Calculated properties

Within transition-state theory on ωB97M-V//r2SCAN+rVV10, the reaction GaCl3(g) + H* → GaCl2* + HCl(g) (exchange with a surface group; the two bonds swap partners) at a surface Si atom on H-passivated Si(110) (surface supercell of 1.25 nm²) (remark: not checked against measurements; a higher saddle may lie on the way; other bonds change too) is found to have a log10 of the rate of crossing the barrier in s⁻¹ (from the gas at 1 Torr, per free site, 400 °C) of -7.1, a log10 of the rate of crossing the barrier in s⁻¹ (from the gas at 1 Torr, per free site, 600 °C) of -4.9, a log10 of the rate of crossing the barrier in s⁻¹ (from the gas at 1 Torr, per free site, 800 °C) of -3.5, a log10 of the rate of crossing the barrier in s⁻¹ (from the gas at 1 Torr, per free site, 1000 °C) of -2.5, a log10 of the rate constant of crossing the barrier in s⁻¹ (from the adsorbed state, 400 °C) of 0.2 and a log10 of the rate constant of crossing the barrier in s⁻¹ (from the adsorbed state, 600 °C) of 3.2.